Task: estimate the LAK result for Mo$_{3}$Ag (#223) (remark: doubtful: it includes the strain energy of another functional's geometry).
Answer: formation energy from the elements 0.56 eV per atom

Task: estimate the LAK result for InAlB$_{2}$P$_{4}$ (#121).
Answer: formation energy from the elements -0.17 eV per atom

Q: What does HSE06 give for Ga3AlN3As (Pm) (remark: doubtful: it includes the strain energy of another functional's geometry)?
A: The formation energy from the elements is -0.47 eV per atom.

Task: estimate the BLYP result for HfTi2P4 (Immm) (remark: doubtful: it includes the strain energy of another functional's geometry).
Answer: formation energy from the elements -0.70 eV per atom

Task: estimate the r2SCAN result for YbCoIn$_{2}$ (#63) (remark: doubtful).
Answer: formation energy from the elements -0.23 eV per atom

Task: estimate the PBEsol result for MgMnAu2 (Fm-3m).
Answer: formation energy from the elements -0.28 eV per atom

Task: estimate the rSCAN result for Hf3Zr3CoSb2 (P-62m).
Answer: formation energy from the elements -0.62 eV per atom

Q: What does rev-vdW-DF2 give for C9F5N (P-1) (remark: doubtful: it includes the strain energy of another functional's geometry)?
A: The formation energy from the elements is -0.23 eV per atom.

Task: estimate the vdW-DF2 result for Sn$_{2}$Sb$_{2}$Te$_{5}$ (#164).
Answer: formation energy from the elements -0.23 eV per atom

Task: estimate the r2SCAN result for Sc3CoIn3Ge2 (P-62m).
Answer: formation energy from the elements -0.54 eV per atom

Task: estimate the r2SCAN result for Nb$_{4}$MoSi$_{3}$ (#140).
Answer: formation energy from the elements -0.66 eV per atom

Q: What does r2SCAN give for Hf$_{3}$Sn (#194)?
A: The formation energy from the elements is -0.25 eV per atom.

Q: What does RPA@PBEsol give for Fe$_{3}$Zn (#71) (remark: doubtful: it includes the strain energy of another functional's geometry)?
A: The formation energy from the elements is 0.03 eV per atom.

Task: estimate the HSE06 result for RbMg$_{4}$PAs$_{2}$ (#123).
Answer: formation energy from the elements -0.76 eV per atom

Task: estimate the PET-MAD-S 1.6+D3(BJ) (machine-learned potential) result for C$_{12}$H$_{12}$N$_{2}$Se$_{2}$ (#2).
Answer: formation energy from the elements -0.01 eV per atom

Q: What does SOGGA give for C$_{6}$H$_{8}$Br$_{2}$N$_{2}$Ni (#13) (remark: doubtful: it includes the strain energy of another functional's geometry)?
A: The formation energy from the elements is -0.21 eV per atom.

Q: What does r2SCAN give for Hf$_{6}$Sn$_{2}$As (#189)?
A: The formation energy from the elements is -0.58 eV per atom.

Q: What does HSE06 give for TaCoRu (#194)?
A: The formation energy from the elements is -0.19 eV per atom.

Task: estimate the PBEsol result for Ca$_{2}$NiPdO$_{6}$ (#148) (R$\bar{3}$ ordered phase, 100% dissimilar pairs).
Answer: formation energy from the elements -1.61 eV per atom

Q: What does PBEsol give for KCrSe2 (R-3m)?
A: The formation energy from the elements is -0.79 eV per atom.

Task: estimate the MS-B86bl result for LiScPb$_{2}$O$_{6}$ (#146) (remark: doubtful: it includes the strain energy of another functional's geometry).
Answer: formation energy from the elements -1.54 eV per atom

Q: What does MACE-MPA-0 (machine-learned potential) give for CoIn$_{4}$Ni$_{8}$ (#12)?
A: The formation energy from the elements is 0.01 eV per atom.

Task: estimate the PBEsol result for Mn$_{2}$Ni$_{3}$Zn (#164).
Answer: formation energy from the elements -0.08 eV per atom

Q: What does HSE06 give for CuAlOTe (#129) (remark: doubtful: it includes the strain energy of another functional's geometry)?
A: The formation energy from the elements is -1.08 eV per atom.